DFT results

Q: What does r2SCAN give for Ir2GeSi (P2_1/c)?
A: The E_f is -0.55 eV atom⁻¹.

Q: What does r2SCAN give for Au5Pd4Ti (P-1)?
A: The Ti 3d PDOS per atom integrated over occupied states is 2.6, the centre of gravity of the occupied Ti 3d states with respect to the Fermi energy is -2.61 eV, the Pd 4d PDOS per atom integrated over occupied states is 9.4, the centre of gravity of the occupied Pd 4d states with respect to the Fermi energy is -2.66 eV, the Au 5d PDOS per atom integrated over occupied states is 9.7 and the centre of gravity of the occupied Au 5d states with respect to the Fermi energy is -4.49 eV.

Q: What does r2SCAN+rVV10 give for ZnPbAgCl5 (C2/c)?
A: The average net Bader charge per Ag atom is 0.63 e, the average net Bader charge per Pb atom is 1.35 e, the average net Bader charge per Zn atom is 1.17 e and the average net Bader charge per Cl atom is -0.63 e.

Task: estimate the r2SCAN result for Al11Mg17Ge (Cm).
Answer: shear modulus 26.8 GPa, Young's modulus (Y) 69.0 GPa, ν 0.29, D_calc 2.28 g/cm^3, bulk modulus B 54.1 GPa and Ranganathan–Ostoja-Starzewski anisotropy index 0.30

Q: What does r2SCAN give for AuPt5La6 (C2/m)?
A: The D(EF) with spin-orbit interaction is 0.51 per eV per atom.

Task: estimate the r2SCAN result for AuY2Se (Cmcm).
Answer: atomic volume 24.2 Å^3/atom

Q: What does r2SCAN+U give for MoAmRa2O6 (Fmmm)?
A: The Mo–O nearest-neighbor distance is 1.93 Å, the Am–O nearest-neighbor distance is 2.25 Å and the Ra–O nearest-neighbor distance is 3.03 Å.

Task: estimate the r2SCAN result for CaHf4P6O24 (R-3).
Answer: computed slope of the minimum direct gap vs. ln(V/V0) -7.35 eV and bulk modulus B 90.1 GPa

Task: estimate the r2SCAN result for Sn4Ir3NiLa2 (P-4m2).
Answer: average net Bader charge per La atom 1.63 e, average net Bader charge per Ni atom -0.28 e, average net Bader charge per Ir atom -1.48 e and average net Bader charge per Sn atom 0.36 e

Task: estimate the r2SCAN result for WV2Si2 (P4/mbm).
Answer: bare conduction-electron plasma energy Ep 3.77 eV, minimum unscreened plasma energy over polarizations 3.18 eV, ħω of the lowest plasmon 21.73 eV, αs (opaque sample) 43 %, fraction of daylight transmitted by a 10-nm-thick film 26 % and bandwidth of hyperbolic dispersion 0.00 eV

Q: What does r2SCAN+U give for PbCrO4B (Pnma)?
A: The rate of change of the band gap with pressure is -69.1 meV/GPa, the computed band-gap deformation potential dE_g/d ln V is 5.31 eV, the computed slope of the minimum direct gap vs. ln(V/V0) is 4.77 eV, the normalized volume derivative of the magnetic moment, (V/M)(dM/dV) is 0.07 and the bulk modulus B is 76.8 GPa.

Q: What does r2SCAN with spin–orbit coupling give for C6H6O4 (P2_1/m)?
A: The r2SCAN band gap with spin-orbit coupling is 4.35 eV.

Task: estimate the r2SCAN result for ZnCu2Mg3 (P4/mmm).
Answer: Mg–Cu nearest-neighbor distance 2.70 Å and Mg–Zn nearest-neighbor distance 2.81 Å

Q: What does r2SCAN+rVV10 give for La6P3Se2S (C2/m)?
A: The K0 is 78 GPa.

Q: What does r2SCAN give for IrSiTe (P2_1/c)?
A: The rate of change of the band gap with pressure is 11.7 meV/GPa, the computed band-gap deformation potential dE_g/d ln V is -1.66 eV, the computed slope of the minimum direct gap vs. ln(V/V0) is -2.56 eV and the bulk modulus B is 143 GPa.

Q: What does HSE06 give for AcSmRb2Te4 (P2/m) (remark: 4f levels left out)?
A: The computed smallest valence-to-conduction band separation at the same k-point is 2.21 eV, the computed fundamental gap including spin–orbit effects is 1.90 eV and the computed minimum direct band gap with spin-orbit coupling is 1.92 eV.